First-principles data

In2GaAlSb4 (P-4m2, No. 115), neutral Sb-on-In antisite (site 3 of 3), 32-atom supercell by DFT-HSE06 (remark: doubtful) => total spin moment per cell 0.250 Bohr magnetons, maximum site-projected spin moment 0.028 Bohr magnetons
Sr3Ru2O7 (Ccce, No. 68), Fe-on-Ru substitution, site fraction 1/8 by DFT-HSE06 => total spin moment per cell 20 Bohr magnetons, maximum site-projected spin moment 4.092 Bohr magnetons
HfZr2S4Se2 (P-3m1), Br substituting for Se, 1 in 8 by r2SCAN+D3(BJ) (remark: doubtful) => total spin moment per cell 0.162 Bohr magnetons, maximum site-projected spin moment 0.024 Bohr magnetons
Rb3RhF6 (P-1, No. 2), Ti-on-Rh substitution, site fraction 1/4 by r2SCAN+rVV10 => total spin moment per cell 1 Bohr magnetons, maximum site-projected spin moment 0.746 Bohr magnetons
Cs2PbTe2 (C2/c, No. 15), I-on-Te substitution, site fraction 1/12 by DFT (LDA) => total spin moment per cell 0.995 Bohr magnetons, maximum site-projected spin moment 0.179 Bohr magnetons
SrCaSn2O6 (Pmn21), N substituting for O (site 4 of 4), 1 in 24 by r2SCAN+rVV10 => total spin moment per cell 1 Bohr magnetons, maximum site-projected spin moment 0.731 Bohr magnetons
L12 FePt3 (Pm-3m), Hf substituting for Pt, 1 in 24 by DFT-r2SCAN (remark: not the ground state; doubtful) => total spin moment per cell 36.06 Bohr magnetons
O1-NiO2 (P-3m1), Be substituting for Ni, 1 in 9 by LDA+U => total spin moment per cell 1.906 Bohr magnetons, maximum site-projected spin moment 0.245 Bohr magnetons
Li2MnF5 (P-1, No. 2), O-on-F substitution (next to 2 Li and 2 Mn), site fraction 1/20 by SOGGA11 => total spin moment per cell 1 Bohr magnetons, maximum site-projected spin moment 3.642 Bohr magnetons
WO3 (P-421m), Au substituting for W, 12.5% Au by EV93 (remark: doubtful) => total spin moment per cell 0.971 Bohr magnetons
chalcopyrite ZnSnAs2 (I-42d, No. 122), Mn-on-Sn substitution, site fraction 1/10 by OFR2 => total spin moment per cell 3 Bohr magnetons, maximum site-projected spin moment 3.296 Bohr magnetons
rock-salt GaN, W-on-Ga substitution, site fraction 1/16 by r2SCAN+D3(BJ)-ATM (remark: doubtful) => total spin moment per cell 2.938 Bohr magnetons
Ba3Sn2O7 (P2/m, No. 10), Na-on-Ba substitution (8-fold site), site fraction 1/6 by HLE17 => total spin moment per cell 1 Bohr magnetons, maximum site-projected spin moment 0.285 Bohr magnetons
CrPS3Te, Zn-on-Cr substitution in a sheet, site fraction 1/6 by MGGAC => total spin moment per cell 14 Bohr magnetons, maximum site-projected spin moment 3.007 Bohr magnetons
Hf2PtS6 (P-3m1), I substituting for S (site 3 of 3), 1 in 24 by DD-r2SCANH (remark: doubtful) => total spin moment per cell 0.500 Bohr magnetons, maximum site-projected spin moment 0.050 Bohr magnetons
InS, Sn-on-In substitution in a sheet, site fraction 1/18 by r2SCAN+D3(BJ)-ATM (remark: doubtful) => total spin moment per cell 0.500 Bohr magnetons, maximum site-projected spin moment 0.077 Bohr magnetons
scheelite SrWO4 (I41/a), Sc substituting for W, 1 in 10 by DFT-r2SCAN => total spin moment per cell 3 Bohr magnetons, maximum site-projected spin moment 0.836 Bohr magnetons
RbGeFBr2 (P21/m, No. 11), In-on-Ge substitution, site fraction 1/6 by DFT-PBEsol => total spin moment per cell 1 Bohr magnetons, maximum site-projected spin moment 0.140 Bohr magnetons
Rb2OsO2F4 (C2/m, No. 12), neutral vacant Os site, 36-atom supercell by r2SCAN0 (remark: doubtful) => total spin moment per cell 2 Bohr magnetons
ScGa3Al2N6 (R3, No. 146), C-on-N substitution (site 2 of 4), site fraction 1/24 by DFT-r2SCAN => total spin moment per cell 1 Bohr magnetons, maximum site-projected spin moment 0.387 Bohr magnetons
RbFeS2 (C2/m, No. 12), Cl-on-S substitution (2-fold site), site fraction 1/20 by MS-B86bl => total spin moment per cell 1.001 Bohr magnetons, maximum site-projected spin moment 3.044 Bohr magnetons
monoclinic Ba2TiO4, In-on-Ti substitution, site fraction 1/4 by BEEF-vdW => total spin moment per cell 0.999 Bohr magnetons, maximum site-projected spin moment 0.466 Bohr magnetons
Ba2V3O9 (P21, No. 4), La-on-Ba substitution (10-fold site), site fraction 1/4 by HISS => total spin moment per cell 3 Bohr magnetons, maximum site-projected spin moment 1.552 Bohr magnetons
CaFAt, Sb substituting for Ca in a sheet, 1 in 8 by GAM => total spin moment per cell 1 Bohr magnetons, maximum site-projected spin moment 0.345 Bohr magnetons
CaV2O5 (Pmmn, No. 59), S-on-O substitution (next to 1 V), site fraction 1/20 by r2SCAN+rVV10 (remark: not the ground state) => total spin moment per cell 8 Bohr magnetons, maximum site-projected spin moment 0.935 Bohr magnetons
cubic MgZrF6, vanadium-on-Zr substitution, site fraction 1/4 by mBEEF => total spin moment per cell 1 Bohr magnetons, maximum site-projected spin moment 1.050 Bohr magnetons
AgCrTiS4 (P2/m), Ni substituting for Cr, 1 in 4 by DFT-r2SCAN => total spin moment per cell 10 Bohr magnetons, maximum site-projected spin moment 2.805 Bohr magnetons
SrCaAuN (P21/m, No. 11), Pb-on-Ca substitution, site fraction 1/8 by WC (remark: doubtful: the moment doesn't fit the electron count, so bands are partly filled on this k-mesh) => total spin moment per cell 0.886 Bohr magnetons, maximum site-projected spin moment 0.246 Bohr magnetons
alpha-AgGaO2 (R-3m), Au substituting for Ga, 1 in 7 by MS1 => total spin moment per cell 2 Bohr magnetons, maximum site-projected spin moment 0.812 Bohr magnetons
Ruddlesden-Popper Ba2SnO4 (I4/mmm), Ag substituting for Sn, 1 in 5 by r2SCAN+rVV10 => total spin moment per cell 1 Bohr magnetons, maximum site-projected spin moment 0.338 Bohr magnetons
ilmenite-type LiNbO3 (R-3, No. 148), Pd-on-Li substitution, site fraction 1/8 by DFT-r2SCAN => total spin moment per cell 1 Bohr magnetons, maximum site-projected spin moment 0.814 Bohr magnetons
CaAl4O7 (C2/c, No. 15), Ni-on-Al substitution (site 2 of 2), site fraction 1/16 by DFT-PBEsol => total spin moment per cell 3 Bohr magnetons, maximum site-projected spin moment 1.819 Bohr magnetons